Simulation summary

Crystal; Symmetry; Case; Method; Volume [Å³/atom]
SiGeS2; Cm; -; rVV10; 23.5
Ca2Ni3; P-3m1; -; DFT (PBEsol); 21.7
MnFe2Ni; R-3m; -; hybrid DFT (HSE06); 13.2
dimanganese nitride (Mn2N); P63/mmc; at 6 GPa; DFT (r2SCAN); 8.4
CdHOBr; P63mc; +4.5% biaxial strain in the (0001) plane; DFT (PBEsol); 16.4
Zr2HfNbSe8; C2/m; +2% biaxial strain in the (100) plane; optPBE-vdW; 26.2
Ag2Sc2S3Se; C2; -; PET-MAD-S 1.6 (machine-learned potential); 25.0
barium pyrovanadate (Ba2V2O7); C2/m; -; r²SCAN+D3(BJ); 18.0